crystal, space group, theory, result
Li2Ta2O3F6, P3_121, r²SCAN, ⟨V_Bader⟩(Li) 3.1 Å3; ⟨V_Bader⟩(Ta) 9.0 Å3; ⟨V_Bader⟩(O) 16.8 Å3; ⟨V_Bader⟩(F) 16.2 Å3
NiAs-type beryllium selenide, -, r²SCAN, ⟨V_Bader⟩(Be) 2.5 Å3; ⟨V_Bader⟩(Se) 27.2 Å3
C18H14ClP, P-1, r2SCAN+rVV10, ⟨V_Bader⟩(C) 11.6 Å3; ⟨V_Bader⟩(H) 6.7 Å3; ⟨V_Bader⟩(P) 17.8 Å3; ⟨V_Bader⟩(Cl) 28.2 Å3
RbSc5Te8, C2/m, r2SCAN+rVV10, ⟨V_Bader⟩(Rb) 31.8 Å3; ⟨V_Bader⟩(Sc) 11.7 Å3; ⟨V_Bader⟩(Te) 43.6 Å3